Calculated properties

1. amorphous HfO2 on amorphous SiO2, model's 18 O atoms bonded to four Hf in the amorphous HfO2 in a stack: PBEsol on HSE06 geometries (remark: atoms' shifts narrowly missed their lab check; one small model of the interface) mean initial-state O 1s binding-energy shift (relative to the mean line inside the amorphous HfO2) 0.22 eV, lowest initial-state O 1s binding-energy shift (relative to the mean line inside the amorphous HfO2) -0.26 eV, highest initial-state O 1s binding-energy shift (relative to the mean line inside the amorphous HfO2) 0.59 eV
2. amorphous InGaZnO_x (In/Ga/Zn molar ratio 1/2/1), O atom (bonded to 1 Ga and 2 Zn; 3.05 Å from the defect) at an O vacancy (charge 0; the missing O was bonded to 2 Ga and 1 Zn; nearest metals Ga at 1.5 Å, Ga at 1.6 Å, Zn at 2.1 Å, Zn at 3.4 Å and Ga at 3.5 Å): r2SCAN (remark: not checked against measurements; a learned potential made the glass; with the core hole its sign may differ) initial-state O 1s binding-energy shift (relative to its element's mean in the defect-free film) -0.34 eV, initial-state O 1s binding-energy shift (relative to the same atom without the defect) -0.10 eV
3. Mo substituting for W in amorphous W50Si20N30, site average: PBEsol on r²SCAN geometries (remark: not checked against measurements; a learned potential made the glass; sites were chosen for an easy hop of the host's atom) binding energy to a neighbouring W vacancy (positive if they attract) 0.02 eV, barrier to hop into a neighbouring W vacancy 1.14 eV, activation energy of the vacancy hop relative to W's own (barrier difference less binding) -0.14 eV
4. α-quartz SiO2(0001) with 9.7 geminal silanols per nm², then modified (added HF: 0.7 per nm²), recoil ejection of F from the surface, outward normal impulse on the fluorine atom, bound to 1 surface silicon atom and recessed 2.44 Å from the highest atom, 1.44 nm² simulation cell at 0 K: r²SCAN+rVV10 on r²SCAN geometries (remark: not checked against measurements) frozen-atom removal energy (to take neutral F far away with every atom frozen) 7.15 eV
5. Cu (Fm-3m, cubic), shear displacement of 1/6[11-2] across the (111) slip plane, εzz = +3% (z ∥ plane normal), enthalpy at the corresponding fixed σzz: r2SCAN slip vector length 1.460 Å
6. GaAs (gallium arsenide), titanium on the gallium site, q = +1, n_def = 1 × 10²⁰ cm⁻³, no scattering by free carriers: HSE06 (partly with r²SCAN force constants) + T-matrix and Boltzmann transport (remark: the same calculation in r2SCAN missed its lab check on dopants that give free carriers; the defect's scattering is probably a little low; from a small supercell, whose images affect the defect strongly) lattice thermal conductivity at 300 K (free paths limited by boundaries to 20 nm) 5.96 W/(m K), lattice thermal conductivity at 300 K (free paths limited by boundaries to 100 nm) 12.0 W/(m K), lattice thermal conductivity at 300 K (free paths limited by boundaries to 1000 nm) 20.7 W/(m K)
7. monoclinic (P21/c) ZrO2 with Gd on 12.5% of the cation sites and F on 6.25% of the anion sites, stress-free, one quasi-random Zr28Gd4O60F4 cell: r²SCAN+rVV10 (remark: not checked against measurements) mean optical permittivity 4.66
8. near-interface Si dangling bond with three O neighbours in SiO2 on the polar 4H-SiC surfaces, 4.6 Å into the amorphous SiO2 from interface 1, the Si face, (0001), of 4H-SiC against SiO2, total charge 0, reaction: Si• + HF → Si-F + H: LC-ωPBE (remark: one path at one site in one model; the released atom ends up bonded, not free; an end point may not be fully relaxed; the reactants have a lower arrangement; not checked against measurements) energy of the initial state relative to the neutral dangling bond alone and HF in the gas -0.06 eV
9. bare Mo(110), reaction MoCl5 → MoCl4* + Cl* at a full inhibitor layer of butylphosphonic acid (bound by BuPO3H2 → PC4H10O3* + ½ H2; 5.9 per nm²), less one molecule per cell,, 1.54 nm² cell, gas at 10 Pa: transition-state theory on optB88-vdW//r²SCAN+rVV10 (remark: not checked against measurements; a product has no bond to the surface, and might desorb; an unconfirmed saddle; each molecule is taken to wait as the bound ion; the inhibitors move aside, over an unknown barrier; the reference layer relaxed to a lower form; with estimated vibrations) log10 of the reverse rate constant in s⁻¹ (400 °C) 5.2
10. gas-phase dissociation BCl3(SMe2) → BCl3 + Me2S: B2GP-PLYP-D3(BJ)//ωB97X-D3(BJ) (remark: not checked against measurements) bond dissociation energy at 0 K 0.68 eV
11. gas-phase reaction AlMe2(acac) → AlMe2 + acac, acac: acetylacetonato: a collision-limit estimate on ωB97M-V//PBE0-D3(BJ) (remark: not checked against measurements) log10 of an upper bound on the high-pressure rate constant in s⁻¹ (200 °C) -43.3, log10 of an upper bound on the high-pressure rate constant in s⁻¹ (300 °C) -32.1, log10 of an upper bound on the high-pressure rate constant in s⁻¹ (400 °C) -24.3
12. orthorhombic (oIII, Pca2_1) ZrO2 with 3.12% of its oxygen sites left vacant without charge compensation, (111) thin film biaxially strained by +2%, Zr32O62 simulation cell: r²SCAN+rVV10 (remark: not checked against measurements) mean static permittivity (at fixed strain) 27.5, static permittivity normal to the film (at fixed strain) 26.3, mean optical permittivity 5.51, static permittivity along the long axis a (at fixed strain) 22.8, static permittivity along b (at fixed strain) 29.2, static permittivity along the polar axis c (at fixed strain) 30.4
13. bare (100) face of TiN, reaction [C2H6N]* + Ru(PhEt)(Et-chd) → [C2H6N]Ru(PhEt)* + Et-chd (Ru(PhEt)(Et-chd) = (1-ethyl-1,4-cyclohexadiene)(ethylbenzene)ruthenium) at a full inhibitor layer of bis(dimethylamino)dimethylsilane (bound by SiMe2(NMe2)2 → SiC4H12N* + C2H6N*; 1.1 per nm²), less one molecule per cell,, 10 Pa gas pressure, 1.78 nm² cell: transition-state theory on optB88-vdW//r²SCAN+rVV10 (remark: not checked against measurements; from a constrained structure, not a true saddle; its electronic state is in doubt; with estimated vibrations) log10 of the net rate per site in s⁻¹, ignoring competing reactions (150 °C) -30.9, log10 of the net rate per site in s⁻¹, ignoring competing reactions (250 °C) -24.0, log10 of the net rate per site in s⁻¹, ignoring competing reactions (350 °C) -20.3
14. ferroelectric LiNbO3 (R3c), Y on Li's site: DD-RSH-CAM transition level above valence band (+2/+1) 5.14 eV, transition level below conduction band (+2/+1) 1.15 eV
15. wz-GaN:Zn,Hf with 16.7% Zn and 16.7% Hf as percentages of all cation sites, (0001) thin film under 0% biaxial strain, one quasirandom Ga32Zn8Hf8N48 supercell: r²SCAN+rVV10 effective coordination number of Ga 3.9, mean bond length of Ga 1.951 Å, effective coordination number of Zn 3.9, mean bond length of Zn 2.034 Å, effective coordination number of Hf 4.0, mean bond length of Hf 2.043 Å
16. intermetallic NiAl (Pm-3m, cubic), lithium diffusion by exchange with a vacancy, on the Ni sublattice, in a pair with one Ni vacancy: r2SCAN magnetic moment of Li (at the transition state) 0.0 μB, relaxation volume (at the transition state) 5.8 Å³, shortest Li-Al distance (at the transition state) 2.48 Å, shortest Li-Ni distance (at the transition state) 2.84 Å
17. CH3C(O)CHC(CH2)O* + O* → CH2C(O)CHC(CH2)O* + OH* step on the (10-15) surface of Ru: rev-vdW-DF2 (remark: not checked against measurements) reaction energy (each species adsorbed separately) -0.30 eV
18. amorphous InGaZnO_x (In/Ga/Zn molar ratio 1/1/4), H atom (neighbours Zn at 1.77 Å (which has 4 O), In at 1.94 Å (4 O), Zn at 1.95 Å (3 O); nearest O at 2.54 and 2.61 Å) at an O vacancy holding two H (charge +1; as two H on metals; the missing O was bonded to 2 In and 2 Zn; nearest metals Zn at 2.0 Å, In at 2.0 Å, Zn at 2.2 Å, In at 2.9 Å and Ga at 3.0 Å): LAK on r²SCAN geometries (remark: a learned potential made the glass; the structure isn't a minimum in HSE06; this form is never the stable one in HSE06) isotropic ¹H hyperfine coupling 65.7 MHz, principal ¹H hyperfine value (smallest in size) 63.2 MHz, principal ¹H hyperfine value (middle in size) 64.3 MHz, principal ¹H hyperfine value (largest in size) 69.4 MHz
19. HNO2 in water, singlet, protonated at O; ligand, in any protonation state: nitrite: B3LYP-D4/C-PCM with 12 explicit outer waters mean number of hydrogen bonds donated to the outer waters 1, mean number of hydrogen bonds accepted from the outer waters 1.3
20. clean GaSb(110), reaction P (adatom) + Sb (top layer) → P (top layer) + Sb (adatom) (an adatom's exchange into the top layer), 1.58 nm² cell: transition-state theory on RPBE//r²SCAN+rVV10 (remark: not checked against measurements; a lower path may exist) log10 of the rate constant of crossing the barrier in s⁻¹ (400 °C) 7.2, log10 of the rate constant of crossing the barrier in s⁻¹ (550 °C) 8.2, log10 of the rate constant of crossing the barrier in s⁻¹ (700 °C) 8.9
21. SiHMe3 adsorbed on a free monolayer of WSe2, coverage 0.66 per nm², intact: r²SCAN+rVV10 shortest nonbonded distance from adsorbate H to surface Se 3.07 Å
22. Al2O3 (amorphous, 7.2 surface OH per nm²), surface Al atom (bonded to 5 O, and to N of the adsorbate; 1.8 Å below the adsorbate-free surface's top heavy atom) beside intact adsorbed SiH2(NMe2)2, adsorbate coverage of 0.90 per nm²: PBEsol ΔSCF on r²SCAN+rVV10 geometries (remark: its lab check passed, but had no case like this; one small patch, and a learned potential made the glass; the surface is metastable, as it has a lower form; its calibration, in a metal, may not carry over) core-level Al 2p3/2 binding energy (from the vacuum level of the adsorbate-free surface, calibrated to one measured line) 79.47 eV
23. m-O2Zr, sulfur on the oxygen site, at the O site with 3 Zr neighbors (average distance 2.09 Å), spin moment 1 μB in the +3 charge state and 0 μB in the +2 charge state, with the +2 charge state in a metastable structure: r2SCAN (remark: it has rearranged away from the named sites; one charge is never the lowest (negative U); such values missed their lab check) relaxation energy (charge +3, from the geometry of charge +2) 0.85 eV, Huang Rhys factor (charge +3, from the geometry of charge +2) 21, effective phonon energy (charge +3, along the +3/+2 configuration coordinate) 33 meV, relaxation energy (charge +2, from the geometry of charge +3) 1.00 eV, Huang Rhys factor (charge +2, from the geometry of charge +3) 24, effective phonon energy (charge +2, along the +3/+2 configuration coordinate) 34 meV
24. wurtzite ZnS, 180° domain wall, (31-40) wall plane, array of kinks spaced 3.5 cells apart on an IDB*, wall moves as the kinks move, +2% equibiaxial strain in the (0001) plane: r²SCAN+rVV10 (remark: not checked against measurements) wall energy 160.7 mJ/m², barrier for the whole wall to move one step 56.6 mJ/m², field that removes the barrier for the whole wall to move at 0 K 20 MV/cm, change in polarization across the wall 122.0 μC/cm²
25. bare Ru(0001) vs. methylated amorphous SiO2 standing in for SiOCH, σ(Si-CH3) = 2.8 nm⁻², σ(OH) = 1.4 nm⁻², initial uptake of tricarbonyl(trimethylenemethane)ruthenium after the inhibitor trimethoxy(propyl)silane (100 Pa; a layer with a one-molecule gap in each cell wherever it stays), precursor pressure of 10 Pa: transition-state theory on rev-vdW-DF2//r²SCAN+rVV10 (no better than guessing on published processes) (remark: this method missed its lab check on sticking probabilities; first steps on ideal surfaces, not a film's selectivity; one patch of a glass that a learned potential made; the slab may have a lower form; this approach missed its lab check on selectivity; uptake on Ru(0001) may be too high; uptake on SiOCH may be too low) log10 of the uptake rate on Ru(0001) over that on SiOCH (150 °C) 11.3
26. wz-AlN:Zn,V with 16.7% Zn and 8.33% V as percentages of all cation sites, zero external stress, random alloy modelled by one Al36Zn8V4N48 SQS: PBEsol (remark: the same calculation in r2SCAN+rVV10 missed its lab check; the gap is narrow, which makes responses unsure) electromechanical coupling kt² 5.9 %
27. initially bare Ir(111), after adsorbing 15.7 N per nm², reaction 1/2 N2(g) → N(surface), 0.76 nm² cell: rev-vdW-DF2//r²SCAN+rVV10 (remark: r2SCAN+rVV10 missed its lab check; a rebuilt layer, which a real surface needn't reach) mean reaction energy (from zero up to this coverage) 0.70 eV, mean reaction energy (from 11.8 per nm² up to this coverage) 1.22 eV
28. Hf0.5Zr0.5O2 (polar orthorhombic Pca2₁) doped with Mn on 3.12% of the cation sublattice and charge-balanced by vacancies on 1.56% of O sites, zero external stress, random alloy modelled by one Zr16Hf15MnO63 SQS: r²SCAN+rVV10 mean Bader charge of Mn 1.50 e, mean Bader charge of Hf 2.73 e, mean Bader charge of Zr 2.69 e, mean Bader charge of O -1.36 e
29. a-InGaZnO4 (low density, 4.75 g/cc), Zn atom (bonded to 4 O; 3.87 Å from the defect) at an O vacancy holding one H (charge -1; as H on metal; the missing O was bonded to 2 In and 1 Ga; nearest metals Ga at 1.8 Å, In at 2.2 Å, Zn at 2.7 Å, Ga at 3.0 Å and In at 3.2 Å): r2SCAN (remark: such values missed their lab check; a learned potential made the glass; it may ionize in a larger cell; metals trap two of the electrons, and in HSE06 such forms are almost never as stable as charge +1) quadrupole coupling C_Q of ⁶⁷Zn 16.4 MHz, field-gradient asymmetry η 0.57
30. gaseous SiH3(dmp), name: (3-dimethylaminopropyl)silane: PBE0-D3(BJ)//ωB97X-D3(BJ) (remark: not checked against measurements) vertical ionization energy 8.17 eV, adiabatic ionization energy (the cation is rearranged) 7.46 eV
31. La + Au system (two neutral atoms in free space), lowest state found, positive when the dipole vector (− to +) points toward Au: scalar-relativistic r²SCAN dipole moment (1.5 Å apart) -7.46 D, dipole moment (1.6 Å apart) -7.68 D, dipole moment (1.8 Å apart) -7.70 D, dipole moment (2 Å apart) -3.06 D, dipole moment (2.2 Å apart) -0.80 D, dipole moment (2.4 Å apart) -1.59 D
32. gas-phase dissociative ionization e⁻ + Si(NEtMe)(OMe)3 → Si(OMe)3 + NEtMe⁺ (rearranged) + 2 e⁻: r²SCAN-D4//ωB97X-D3(BJ) (remark: not checked against measurements) thermochemical threshold energy at 0 K 9.34 eV